Simulation summary

Calculations on Sn2ClF3 (P213) with r2SCAN shifted to the HSE06 gap yield a refractive index in the long-wavelength limit of 1.94, an electronic dielectric constant of 3.77, a n at 589 nm of 2.01, an Abbe value of 19, an energy at which direct absorption first reaches 1 per micrometre of 4.57 eV and a calculated absorption edge offset above Eg of 0.01 eV.
Calculations on RbNiAsF6 (P3, no. 143) with r2SCAN+U shifted to the HSE06 gap yield an ordinary index no at 589 nm (E ⊥ c) of 1.56 and a nc(589 nm) of 1.50.
With r²SCAN, we obtain for Li3MnPtO6 (C2) a max. atomic-sphere spin moment ms of 2.45 μB.
With r²SCAN, we obtain for Sr2Pt7 (R-3m, no. 166) an imaginary part of the interband dielectric function at 3 eV of 10 and an imaginary part of the interband dielectric function at 5 eV of 5.5.
Calculations on KBaHgBi (F-43m, no. 216) with r2SCAN+rVV10 yield a distance to the convex hull of 0.0 meV atom⁻¹, a cohesive energy of 2.37 eV per atom, a ρ of 6.74 g/cm3 and a ΔEf with SOC of -0.759 eV per atom.
Calculations on CaNiGeSi (Cmcm, no. 63) with r²SCAN yield a real permittivity ε′ at 633 nm of 0.35 and an imaginary part of the dielectric function at 633 nm of 10.
With r²SCAN, we obtain for Sr3Ag2O5 (Immm) a ρλ along the worst axis of 855 ×10⁻¹⁶ Ω m².
With r²SCAN, we obtain for C7H6ClNO4S (P-1, no. 2) a r²SCAN bandgap excluding SOC of 2.93 eV.